MnNi6Ta (P4/mmm, #123) by PET-OMat-S (machine-learned potential) (remark: without LO-TO splitting) => highest phonon wavenumber at q = 0 (without LO–TO splitting) 265 cm^-1
Co3MoNb2 (R-3m, #166) by GGA-PBEsol (remark: without LO-TO splitting) => highest phonon wavenumber at q = 0 (without LO–TO splitting) 344 cm^-1
MoTa2Ti (F-43m, #216) by GGA-PBEsol (remark: without LO-TO splitting) => highest phonon wavenumber at q = 0 (without LO–TO splitting) 230 cm^-1
CaPuO4 (R-3m) by PET-OMat-S (machine-learned potential) (remark: without LO-TO splitting) => highest phonon wavenumber at q = 0 (without LO–TO splitting) 645 cm^-1
Ta2Co2AlP (I-42d) by SevenNet-0 (machine-learned potential) (remark: without LO-TO splitting) => highest phonon wavenumber at q = 0 (without LO–TO splitting) 292 cm^-1
Al3NO7 (R3m, #160) by GGA-PBEsol (remark: without LO-TO splitting) => highest phonon wavenumber at q = 0 (without LO–TO splitting) 1418 cm^-1
AlB2N2As (P3m1) by PET-MAD-S 1.6 (machine-learned potential) (remark: without LO-TO splitting) => highest phonon wavenumber at q = 0 (without LO–TO splitting) 967 cm^-1
BiInS2 (C2/c, #15) by MACE-MPA-0 (machine-learned potential) (remark: without LO-TO splitting) => highest phonon wavenumber at q = 0 (without LO–TO splitting) 302 cm^-1
Cr3Ge2Ta3 (R32, #155) by PET-OMat-S (machine-learned potential) (remark: without LO-TO splitting) => highest phonon wavenumber at q = 0 (without LO–TO splitting) 270 cm^-1
C4H12F4O2Se2Sn2 (P-1, #2), at 0.5 GPa by r²SCAN+D3(BJ) (remark: without LO-TO splitting) => highest phonon wavenumber at q = 0 (without LO–TO splitting) 3180 cm^-1
Fr4Mg2Se3O (Cm) by PET-MAD-S 1.6 (machine-learned potential) (remark: without LO-TO splitting) => highest phonon wavenumber at q = 0 (without LO–TO splitting) 530 cm^-1
AgAuCdS4Si (I-4, #82) by MACE-MPA-0 (machine-learned potential) (remark: without LO-TO splitting) => highest phonon wavenumber at q = 0 (without LO–TO splitting) 448 cm^-1